Relaxed structures from a DFT study of interstitial N near the interface of amorphous Al2O3 on amorphous InGa3Zn2O8

They can include metastable forms and reference structures, such as a clean host or a free molecule. Learned potentials proposed many of the starting structures, and made any amorphous part.

A periodic cell (Al52Ga30In10NO158Zn20, charge -3), relaxed in r2SCAN:
271
Lattice="11 0 0 0 11 0 0 0 25.3497" pbc="T T T"
Ga 8.411 3.719 0.062
O 7.896 9.398 0.167
O 0.335 9.939 0.272
In 2.571 3.966 0.433
N 9.054 5.433 0.55
Zn 7.599 0.361 0.696
Zn 3.646 0.722 0.667
O 5.647 7.219 0.678
Ga 9.603 9.12 0.903
Ga 3.502 7.298 0.984
Ga 5.824 5.294 1.074
O 3.833 5.463 1.109
O 5.836 3.245 1.193
In 10.977 6.17 1.192
O 1.537 7.703 1.164
O 8.963 2.794 1.611
O 7.929 5.458 1.591
O 0.383 1.04 1.747
O 3.033 2.326 1.653
Zn 10.887 2.931 1.691
O 3.308 10.149 1.705
Zn 1.474 9.683 1.884
O 6.27 0.412 2.144
O 8.989 10.578 2.097
O 0.876 4.475 2.287
O 9.836 7.808 2.312
Ga 6.011 2.146 2.615
O 3.891 7.861 2.774
O 5.857 5.582 2.966
Ga 10.293 0.416 3.119
Zn 8.438 3.928 3.077
Zn 8.336 6.675 3.102
O 7.149 8.14 3.128
Ga 2.781 2.045 3.426
Ga 5.556 7.35 3.42
Ga 3.804 9.902 3.447
In 7.226 10.133 3.504
O 0.38 9.847 3.554
O 0.927 6.74 3.848
O 4.617 2.551 3.869
O 7.274 2.553 3.897
Zn 4.647 4.574 3.948
Ga 10.72 8.112 3.944
O 2.798 0.378 4.098
Ga 1.236 4.834 4.075
O 10.055 1.835 4.292
Zn 2.755 7.181 4.34
O 8.738 5.303 4.374
O 5.348 9.847 4.422
O 1.749 2.991 4.568
O 3.042 5.272 4.742
O 8.632 10.739 4.91
O 2.891 8.963 5.042
Ga 8.319 1.614 5.144
Zn 1.541 10.408 5.125
O 5.091 7.3 5.227
Ga 5.432 2.485 5.59
O 9.994 8.028 5.603
O 5.859 4.285 5.659
Zn 10.707 2.909 5.837
O 0.478 4.726 5.816
O 6.636 1.183 6.044
Ga 4.543 8.92 6.01
In 7.799 5 6.251
Zn 4.795 5.88 6.428
O 8.738 2.92 6.478
In 2.4 3.913 6.571
Zn 10.713 6.36 6.573
In 9.113 9.627 6.675
O 0.521 10.317 6.701
O 3.991 2.448 6.758
O 4.508 10.503 7.031
O 7.068 9.205 7.202
Ga 6.311 10.867 7.333
O 0.933 2.47 7.433
O 9.172 5.81 7.528
O 1.305 7.074 7.483
Zn 1.529 0.612 7.746
O 6.309 6.052 7.665
O 3.641 5.125 7.787
O 4.179 8.097 7.817
Ga 0.831 8.772 7.786
O 8.841 0.295 8.064
Ga 4.428 1.942 8.469
In 8.028 2.251 8.453
O 10.09 8.908 8.508
O 6.118 1.185 8.683
Zn 2.876 6.749 8.704
Ga 3.849 9.824 8.724
In 6.181 7.87 8.776
O 3.131 0.767 8.949
O 2.004 9.565 8.913
Ga 5.436 4.863 8.953
O 7.115 4.027 9.112
Ga 0.352 2.744 9.204
Zn 8.776 5.135 9.262
O 9.633 3.246 9.533
O 4.511 3.312 9.693
O 5.455 9.703 9.694
O 0.221 0.9 9.754
O 1.618 3.963 9.812
Ga 9.58 10.912 9.763
Ga 9.495 7.927 9.941
O 4.865 6.337 9.982
O 7.759 7.384 10.035
Zn 1.855 0.046 10.378
O 10.019 6.243 10.443
Zn 6.313 0.236 10.553
O 8.198 0.975 10.582
O 2.106 6.963 10.63
Ga 3.079 3.362 10.829
O 9.825 9.476 11.034
In 0.757 5.422 11.144
O 2.974 9.833 11.338
O 2.464 1.778 11.573
In 9.128 2.567 11.638
Zn 7.885 6.295 11.729
Ga 4.461 6.38 11.773
Ga 2.207 8.309 11.912
O 10.99 3.511 11.982
O 5.333 1.028 12.066
O 3.53 4.699 12.056
O 8.233 4.443 12.186
Zn 3.666 0.21 12.501
O 6.112 6.853 12.46
Ga 1.071 1.563 12.816
O 10.291 1.088 12.873
Ga 9.873 9.096 12.867
O 3.525 7.492 12.99
O 8.544 7.797 13.032
O 0.665 8.337 13.048
O 0.631 5.638 13.294
Ga 6.199 1.85 13.412
O 1.969 0.077 13.527
Ga 6.777 8.214 13.549
O 8.037 2.109 13.676
O 5.997 3.66 13.712
Al 0.061 4.046 13.678
Zn 4.122 4.126 13.755
O 6.61 10.01 13.794
Al 7.838 4.061 13.857
O 1.29 2.856 14.092
Al 0.734 7.045 14.288
O 9.734 10.006 14.471
Ga 9.463 0.929 14.608
O 9.575 4.029 14.626
O 7.526 5.572 14.828
Al 3.781 7.499 14.82
O 4.239 5.696 15.022
O 5.542 1.336 15.131
O 5.81 7.597 15.113
O 3.415 9.298 15.108
Al 2.047 10.466 15.148
O 2.131 6.785 15.274
Al 6.513 10.825 15.322
O 10.385 7.26 15.37
O 3.33 3.417 15.504
Al 5.906 5.774 15.638
Al 8.819 6.472 15.73
O 8.099 0.352 15.935
O 10.582 1.894 15.929
Al 1.491 2.508 15.851
Al 2.603 5.122 15.879
O 2.332 0.954 16.045
Al 9.998 8.977 15.966
O 8.317 8.187 16.114
O 0.729 9.641 16.052
Al 4.834 2.68 16.161
O 0.913 4.28 16.152
Al 9.885 3.557 16.407
O 5.859 4.109 16.502
O 5.798 9.787 16.527
Al 6.644 8.195 16.756
Al 4.131 9.358 16.752
O 9.058 5.171 16.948
O 8.165 2.856 16.956
O 4.131 7.646 17.019
O 6.745 6.35 17.2
Al 7.388 4.404 17.37
Al 8.049 1.196 17.497
O 2.749 5.313 17.619
O 2.959 10.194 17.637
O 4.399 1.919 17.653
O 1.647 2.524 17.81
Al 1.221 9.611 17.782
Al 2.771 1.015 17.918
O 10.285 9.102 18.113
O 10.399 3.457 18.223
Al 1.281 4.351 18.205
Al 2.973 6.981 18.157
O 1.505 7.95 18.249
O 6.633 0.582 18.344
O 9.468 0.817 18.482
Al 0.027 1.801 18.544
O 0.22 5.74 18.546
O 6.959 8.514 18.482
O 0.98 0.194 18.59
Al 9.583 5.05 18.948
Al 7.35 6.813 18.951
Al 10.854 7.424 18.973
O 7.619 4.745 19.093
O 9.095 6.848 19.108
Al 5.226 1.511 19.197
Al 9.577 10.257 19.346
Al 6.473 9.999 19.449
O 4.782 9.318 19.581
O 3.475 0.911 19.662
O 3.569 6.805 19.784
O 1.984 4.261 19.995
O 6.053 2.848 20.113
O 6.048 6.402 20.081
O 8.09 10.125 20.224
O 0.561 1.887 20.261
Al 1.101 0.142 20.48
Al 6.226 4.645 20.5
O 5.756 0.393 20.601
Al 5.003 7.815 20.609
O 2.199 9.722 20.564
O 9.921 4.697 20.673
O 0.287 7.464 20.694
Al 3.89 10.436 20.676
Al 3.043 5.476 20.789
O 10.558 10.307 20.776
Al 1.45 3.044 21.177
O 4.463 4.561 21.338
O 6.391 8.642 21.444
Al 6.662 1.703 21.479
Al 1.845 8.148 21.529
Al 0.186 5.794 21.585
O 8.341 2.291 21.794
O 1.953 6.273 21.916
O 3.718 8.264 21.863
Al 7.74 9.593 21.892
Al 8.923 4.104 22.013
O 7.293 4.855 21.975
O 2.807 2.409 22.165
O 1.132 0.378 22.269
O 0.655 4.031 22.358
O 4.023 10.932 22.488
Al 4.226 3.356 22.617
Al 10.738 10.162 22.602
O 9.215 9.02 22.709
O 7.188 0.136 22.776
O 5.72 2.434 22.799
O 9.942 5.958 22.858
Al 2.594 0.831 23.032
O 0.954 8.829 23.028
O 5.104 6.416 23.287
Al 8.713 1.566 23.413
Al 6.655 5.74 23.401
Al 4.319 7.929 23.464
Al 5.498 10.85 23.522
Al 9.34 7.423 23.582
O 9.408 3.443 23.685
O 10.074 0.486 23.843
O 7.628 7.133 23.948
Al 0.127 3.993 24.011
O 5.511 9.163 24.08
O 4.072 3.447 24.363
O 3.009 8.034 24.633
O 2.195 0.61 24.692
Al 5.766 2.685 24.737
O 6.673 4.47 24.669
O 7.635 1.937 24.806
Al 1.171 8.405 24.781
O 5.231 0.912 24.899
O 1.036 5.189 24.929
O 10.381 7.786 24.964
Al 6.691 8.218 25.031
O 0.549 2.633 25.067
Al 0.493 0.799 25.245

A periodic cell (Al52Ga30In10NO158Zn20, charge -2, net moment 1 μB), relaxed in r2SCAN:
271
Lattice="11 0 0 0 11 0 0 0 25.3497" pbc="T T T"
Ga 8.354 3.69 0.03
O 7.883 9.377 0.172
O 0.305 9.926 0.254
In 2.563 3.961 0.418
Zn 7.53 0.303 0.687
Zn 3.629 0.717 0.668
N 9.048 5.39 0.71
O 5.601 7.234 0.684
Ga 9.588 9.108 0.92
Ga 5.732 5.301 1.043
Ga 3.505 7.344 0.981
O 3.788 5.481 1.109
O 5.847 3.255 1.187
O 1.55 7.75 1.17
In 0.056 6.22 1.273
O 7.961 5.857 1.358
O 3.01 2.328 1.65
O 9.013 2.905 1.589
O 0.352 1.001 1.735
Zn 10.963 2.893 1.662
O 3.303 10.137 1.694
Zn 1.449 9.764 1.883
O 8.962 10.579 2.097
O 6.246 0.409 2.156
O 0.836 4.475 2.306
O 9.848 7.805 2.33
Ga 6.022 2.155 2.615
O 3.904 7.863 2.778
O 5.902 5.585 2.921
Ga 10.251 0.418 3.142
Zn 8.336 6.634 3.163
O 7.181 8.13 3.179
Zn 8.718 3.689 3.291
Ga 2.8 2.05 3.435
Ga 5.572 7.353 3.413
Ga 3.808 9.888 3.437
In 7.228 10.136 3.523
O 0.369 9.872 3.568
O 0.935 6.736 3.807
O 7.282 2.498 3.911
O 4.627 2.562 3.862
Zn 4.697 4.593 3.952
Ga 10.739 8.123 3.955
O 2.81 0.372 4.083
Ga 1.248 4.824 4.086
O 9.986 1.944 4.224
Zn 2.766 7.171 4.335
O 8.759 5.237 4.364
O 5.351 9.831 4.419
O 1.741 2.975 4.571
O 3.056 5.258 4.722
O 8.7 10.748 4.893
O 2.892 8.955 5.038
Zn 1.561 10.414 5.132
Ga 8.297 1.579 5.204
O 5.085 7.28 5.216
Ga 5.432 2.466 5.59
O 9.992 8.007 5.601
O 5.871 4.269 5.652
O 0.486 4.726 5.82
Zn 10.701 2.912 5.859
Ga 4.545 8.908 6.007
O 6.62 1.143 6.051
In 7.794 4.984 6.274
Zn 4.793 5.874 6.432
O 8.736 2.898 6.502
In 2.405 3.902 6.577
Zn 10.722 6.355 6.591
In 9.12 9.609 6.682
O 0.525 10.31 6.699
O 3.993 2.439 6.754
O 4.507 10.491 7.03
O 7.073 9.189 7.19
O 0.928 2.466 7.436
Ga 6.305 10.842 7.368
O 9.181 5.788 7.529
O 1.321 7.07 7.475
O 6.31 6.041 7.66
Zn 1.518 0.605 7.758
O 3.645 5.115 7.786
O 4.186 8.085 7.814
Ga 0.842 8.764 7.785
O 8.834 0.28 8.069
Ga 4.426 1.936 8.469
In 8.027 2.239 8.49
O 10.1 8.891 8.503
O 6.116 1.185 8.69
Zn 2.882 6.74 8.709
Ga 3.848 9.815 8.721
In 6.185 7.858 8.774
O 3.13 0.762 8.945
O 2.006 9.558 8.918
Ga 5.437 4.855 8.957
O 7.12 4.027 9.109
Ga 0.355 2.744 9.212
Zn 8.78 5.135 9.276
O 9.637 3.245 9.543
O 0.227 0.894 9.747
O 4.513 3.307 9.691
O 5.474 9.709 9.667
O 1.622 3.964 9.81
Ga 9.584 10.911 9.768
Ga 9.5 7.922 9.941
O 4.867 6.333 9.978
O 7.768 7.366 10.022
Zn 1.865 0.048 10.383
O 10.034 6.242 10.439
Zn 6.311 0.236 10.562
O 8.201 0.983 10.577
O 2.11 6.962 10.625
Ga 3.082 3.361 10.828
O 9.822 9.476 11.028
In 0.766 5.422 11.148
O 2.99 9.831 11.333
O 2.464 1.778 11.566
In 9.134 2.57 11.649
Zn 7.886 6.297 11.732
Ga 4.463 6.379 11.771
Ga 2.211 8.31 11.905
O 0 3.51 11.983
O 5.331 1.032 12.064
O 3.53 4.698 12.052
O 8.238 4.446 12.18
Zn 3.668 0.209 12.506
O 6.113 6.861 12.45
Ga 1.072 1.571 12.811
O 10.293 1.088 12.865
Ga 9.875 9.099 12.864
O 3.524 7.489 12.983
O 8.544 7.804 13.02
O 0.666 8.34 13.037
O 0.635 5.641 13.29
Ga 6.198 1.858 13.408
O 1.966 0.08 13.516
Ga 6.777 8.221 13.543
O 8.037 2.113 13.666
O 5.997 3.669 13.7
Al 0.067 4.051 13.682
Zn 4.12 4.131 13.755
O 6.608 10.016 13.784
Al 7.839 4.068 13.852
O 1.293 2.857 14.091
Al 0.735 7.051 14.283
O 9.737 10.011 14.464
Ga 9.465 0.932 14.603
O 9.576 4.032 14.62
O 7.526 5.578 14.822
Al 3.778 7.5 14.813
O 4.238 5.7 15.019
O 5.541 1.344 15.125
O 5.807 7.603 15.104
O 3.409 9.301 15.095
Al 2.039 10.47 15.137
O 2.13 6.789 15.271
Al 6.512 10.832 15.312
O 10.384 7.266 15.361
O 3.328 3.422 15.502
Al 5.905 5.778 15.631
Al 8.82 6.478 15.725
Al 1.492 2.509 15.849
O 8.099 0.357 15.926
O 10.581 1.896 15.925
Al 2.601 5.127 15.878
O 2.332 0.952 16.041
Al 9.996 8.981 15.961
O 0.729 9.644 16.047
O 0.908 4.281 16.148
O 8.314 8.193 16.102
Al 4.834 2.687 16.157
Al 9.891 3.566 16.402
O 5.86 4.114 16.495
O 5.794 9.797 16.519
Al 6.639 8.201 16.74
Al 4.126 9.364 16.733
O 8.169 2.865 16.946
O 9.06 5.179 16.945
O 4.133 7.655 17.015
O 6.745 6.358 17.192
Al 7.39 4.412 17.361
Al 8.056 1.206 17.482
O 4.395 1.927 17.649
O 2.745 5.316 17.619
O 2.967 10.194 17.643
O 1.645 2.524 17.808
Al 1.224 9.613 17.775
Al 2.771 1.016 17.913
O 10.282 9.103 18.106
O 10.398 3.458 18.222
Al 1.28 4.352 18.206
Al 2.976 6.986 18.154
O 1.505 7.953 18.246
O 6.631 0.603 18.329
O 9.461 0.815 18.483
Al 0.025 1.801 18.541
O 6.959 8.53 18.465
O 0.982 0.194 18.587
O 0.219 5.74 18.554
Al 9.579 5.053 18.947
Al 7.352 6.828 18.936
Al 10.854 7.427 18.966
O 7.616 4.752 19.086
O 9.094 6.854 19.106
Al 5.22 1.529 19.192
Al 9.566 10.248 19.339
Al 6.477 10.038 19.393
O 4.813 9.33 19.613
O 3.485 0.915 19.662
O 3.571 6.813 19.783
O 1.983 4.26 20
O 6.044 2.873 20.105
O 6.056 6.42 20.074
O 8.072 10.1 20.218
O 0.56 1.885 20.261
Al 1.093 0.14 20.475
Al 6.231 4.667 20.486
O 5.779 0.418 20.601
Al 5.012 7.821 20.625
O 2.2 9.725 20.569
O 9.911 4.694 20.675
O 0.286 7.469 20.689
Al 3.887 10.443 20.674
Al 3.04 5.482 20.782
O 10.547 10.308 20.77
Al 1.442 3.044 21.178
O 4.465 4.579 21.344
Al 6.651 1.749 21.457
Al 1.842 8.143 21.527
O 6.38 8.593 21.543
Al 0.179 5.797 21.572
O 8.333 2.296 21.823
O 1.945 6.265 21.916
O 3.71 8.252 21.868
Al 7.725 9.58 21.885
Al 8.926 4.106 22.028
O 7.292 4.857 21.972
O 2.801 2.413 22.174
O 1.125 0.372 22.268
O 0.635 4.022 22.363
O 4.025 10.933 22.484
Al 4.22 3.367 22.612
Al 10.732 10.16 22.589
O 9.205 9.028 22.705
O 7.209 0.131 22.805
O 5.715 2.44 22.804
O 9.942 5.974 22.849
Al 2.589 0.826 23.029
O 0.928 8.816 23.027
O 5.111 6.418 23.333
Al 8.632 1.463 23.401
Al 6.662 5.745 23.389
Al 4.317 7.932 23.465
Al 5.494 10.838 23.52
Al 9.357 7.446 23.557
O 9.38 3.501 23.732
O 10.055 0.476 23.832
Al 0.115 3.986 24.013
O 7.668 7.088 24.004
O 5.505 9.162 24.102
O 4.075 3.46 24.365
O 2.994 8.035 24.62
O 2.182 0.591 24.688
Al 5.746 2.672 24.733
O 6.678 4.48 24.676
O 7.621 1.917 24.824
Al 1.161 8.409 24.78
O 5.22 0.905 24.898
O 0.547 2.613 25.049
O 0.988 5.174 24.975
O 10.358 7.746 24.99
Al 6.682 8.194 25.035
Al 0.466 0.777 25.214

A periodic cell (Al52Ga30In10NO158Zn20, charge -1), relaxed in r2SCAN:
271
Lattice="11 0 0 0 11 0 0 0 25.3497" pbc="T T T"
Ga 8.369 3.61 0.124
O 7.886 9.401 0.203
O 0.256 9.855 0.26
In 2.61 3.997 0.439
Zn 3.605 0.708 0.669
O 5.545 7.331 0.729
Zn 7.717 0.408 0.789
Ga 9.561 9.044 0.932
Ga 3.494 7.325 1.005
Ga 5.859 5.396 1.066
O 5.93 3.291 1.217
N 8.878 5.095 1.243
O 3.848 5.477 1.172
O 7.785 6.1 1.21
In 10.895 6.118 1.218
O 1.499 7.658 1.179
O 9.101 2.496 1.522
O 3.03 2.343 1.665
Zn 0.013 2.818 1.663
O 3.278 10.147 1.735
O 0.475 0.919 1.751
Zn 1.441 9.669 1.862
O 6.311 0.441 2.182
O 8.99 10.513 2.168
O 0.793 4.443 2.333
O 9.824 7.753 2.34
Ga 6.076 2.183 2.632
O 3.85 7.867 2.829
Zn 8.67 3.852 2.96
O 5.9 5.62 2.989
Ga 10.315 0.391 3.099
Zn 8.24 6.593 3.081
O 7.16 8.13 3.321
Ga 2.807 2.034 3.435
Ga 5.53 7.382 3.46
Ga 3.767 9.887 3.471
In 7.204 10.132 3.542
O 0.368 9.807 3.567
O 4.649 2.567 3.867
O 7.382 2.603 3.864
Zn 4.645 4.595 3.888
O 0.913 6.71 3.928
Ga 10.696 8.078 3.955
O 2.803 0.383 4.143
Ga 1.222 4.814 4.096
O 10.095 1.781 4.313
O 8.764 5.251 4.336
Zn 2.74 7.168 4.391
O 5.311 9.844 4.452
O 1.763 2.968 4.587
O 3.048 5.235 4.747
O 8.585 10.742 4.977
Ga 8.331 1.617 5.133
O 2.837 8.964 5.095
Zn 1.498 10.415 5.109
O 5.009 7.301 5.261
Ga 5.419 2.504 5.592
O 10.006 8.031 5.634
O 5.879 4.286 5.665
Zn 10.745 2.857 5.842
O 0.492 4.684 5.858
O 6.623 1.209 6.027
Ga 4.483 8.924 6.038
In 7.827 4.957 6.195
Zn 4.806 5.855 6.431
O 8.772 2.878 6.495
In 2.416 3.899 6.561
Zn 10.717 6.345 6.568
In 9.124 9.632 6.696
O 0.477 10.329 6.684
O 4.002 2.454 6.773
O 4.496 10.503 7.056
O 7.084 9.235 7.24
Ga 6.292 10.875 7.294
O 0.97 2.429 7.459
O 9.168 5.763 7.492
O 1.322 7.069 7.456
O 6.301 6.058 7.677
Ga 0.83 8.76 7.733
Zn 1.541 0.558 7.773
O 3.628 5.115 7.782
O 4.159 8.112 7.874
O 8.894 0.295 8.107
Ga 4.454 1.947 8.479
In 8.055 2.238 8.47
O 10.102 8.849 8.472
O 6.142 1.186 8.662
Zn 2.865 6.73 8.713
In 6.168 7.876 8.779
O 1.975 9.654 8.821
Ga 3.851 9.837 8.77
O 3.166 0.783 8.972
Ga 5.448 4.868 8.954
O 7.123 4.01 9.067
Ga 0.369 2.74 9.21
Zn 8.764 5.142 9.246
O 9.656 3.249 9.539
O 4.519 3.323 9.688
O 5.475 9.716 9.711
O 0.227 0.914 9.788
O 1.609 3.963 9.831
Ga 9.585 10.953 9.814
Ga 9.495 7.921 9.918
O 4.856 6.323 9.989
O 7.763 7.371 10
Zn 1.873 0.075 10.386
O 10.021 6.237 10.41
Zn 6.325 0.253 10.552
O 8.203 1.024 10.585
O 2.043 6.953 10.595
Ga 3.083 3.361 10.828
O 9.808 9.486 10.998
In 0.722 5.399 11.19
O 2.985 9.799 11.259
O 2.467 1.763 11.532
In 9.169 2.603 11.675
Zn 7.885 6.314 11.726
Ga 4.479 6.363 11.787
Ga 2.199 8.29 11.879
O 5.326 1.026 12.047
O 3.535 4.688 12.05
O 0.001 3.541 12.071
O 8.2 4.454 12.134
O 6.118 6.874 12.443
Zn 3.683 0.162 12.479
O 10.296 1.045 12.816
Ga 1.072 1.532 12.782
Ga 9.873 9.119 12.85
O 3.517 7.491 12.956
O 8.538 7.831 12.978
O 0.651 8.345 12.998
O 0.67 5.658 13.296
Ga 6.198 1.851 13.397
O 1.985 0.031 13.473
Ga 6.777 8.231 13.547
O 8.041 2.106 13.621
O 5.995 3.663 13.671
Al 0.169 4.069 13.845
Zn 4.116 4.114 13.761
Al 7.835 4.086 13.823
O 6.599 10.027 13.773
O 1.383 2.783 14.032
Al 0.733 7.078 14.277
O 9.729 10.018 14.45
Ga 9.458 0.935 14.579
O 9.547 4.023 14.587
O 7.515 5.6 14.789
Al 3.78 7.511 14.802
O 4.227 5.706 14.993
O 5.537 1.349 15.109
O 5.795 7.611 15.093
O 3.429 9.307 15.086
Al 2.055 10.466 15.121
O 2.131 6.829 15.262
O 10.37 7.279 15.34
Al 6.504 10.833 15.31
O 3.331 3.431 15.504
Al 5.897 5.788 15.618
Al 8.807 6.486 15.715
Al 1.522 2.512 15.804
O 0.866 4.305 15.848
Al 2.568 5.143 15.838
O 8.092 0.369 15.909
O 10.579 1.907 15.87
O 2.338 0.951 16.021
Al 9.991 8.992 15.96
O 0.731 9.646 16.019
O 8.304 8.206 16.082
Al 4.835 2.691 16.154
Al 9.855 3.56 16.371
O 5.861 4.122 16.473
O 5.792 9.793 16.515
Al 6.642 8.206 16.745
Al 4.127 9.353 16.742
O 8.16 2.866 16.946
O 9.052 5.18 16.922
O 4.118 7.639 17.012
O 6.745 6.364 17.176
Al 7.383 4.42 17.356
Al 8.044 1.204 17.478
O 4.397 1.93 17.641
O 2.668 5.304 17.585
O 2.96 10.197 17.625
O 1.643 2.574 17.748
Al 1.218 9.623 17.753
Al 2.771 1.021 17.897
Al 2.946 6.975 18.142
O 10.274 9.12 18.077
O 10.421 3.473 18.177
O 1.488 7.96 18.229
O 6.627 0.596 18.328
Al 1.294 4.343 18.324
O 9.466 0.826 18.46
Al 0.024 1.808 18.516
O 6.955 8.528 18.47
O 0.994 0.217 18.557
O 0.22 5.735 18.557
Al 9.57 5.056 18.944
Al 7.344 6.825 18.94
Al 10.85 7.432 18.96
O 7.616 4.767 19.076
O 9.093 6.86 19.087
Al 5.224 1.531 19.189
Al 9.562 10.261 19.327
Al 6.468 10.022 19.424
O 4.783 9.335 19.591
O 3.472 0.929 19.65
O 3.539 6.795 19.772
O 1.991 4.248 20.042
O 6.047 2.878 20.101
O 6.032 6.416 20.063
O 0.574 1.897 20.231
O 8.078 10.129 20.216
Al 1.101 0.146 20.461
Al 6.227 4.669 20.499
O 5.767 0.423 20.598
Al 4.989 7.825 20.606
O 2.204 9.73 20.575
O 9.913 4.682 20.662
O 0.285 7.469 20.681
O 10.558 10.307 20.747
Al 3.891 10.463 20.669
Al 3.04 5.491 20.822
Al 1.428 3.024 21.216
O 4.461 4.58 21.366
Al 6.655 1.759 21.463
Al 1.834 8.144 21.533
O 6.374 8.629 21.466
Al 0.157 5.798 21.568
O 8.335 2.324 21.854
O 1.916 6.256 21.936
O 3.702 8.219 21.874
Al 7.716 9.595 21.88
O 7.285 4.875 21.972
Al 8.942 4.165 22.079
O 2.788 2.41 22.212
O 1.114 0.384 22.257
O 0.594 4.004 22.38
O 4.025 10.928 22.481
Al 4.217 3.362 22.631
Al 10.727 10.158 22.578
O 9.198 9.037 22.693
O 7.203 0.14 22.797
O 5.704 2.433 22.804
O 9.865 5.972 22.793
Al 2.584 0.8 23.038
O 0.907 8.801 23.036
Al 8.615 1.449 23.404
Al 6.644 5.741 23.403
O 5.089 6.416 23.379
Al 9.311 7.445 23.528
Al 4.305 7.938 23.488
Al 5.488 10.866 23.543
O 10.049 0.464 23.838
O 9.381 3.528 23.8
Al 0.131 3.899 24.045
O 7.623 7.13 23.96
O 5.508 9.175 24.087
O 4.085 3.479 24.382
O 2.972 8.027 24.644
O 2.174 0.493 24.686
Al 5.76 2.696 24.747
O 6.698 4.469 24.665
O 7.588 1.903 24.808
Al 1.131 8.343 24.787
O 5.173 0.94 24.906
O 0.974 5.123 24.992
O 10.311 7.654 24.988
O 0.597 2.543 25.06
Al 6.68 8.219 25.057
Al 0.472 0.714 25.216
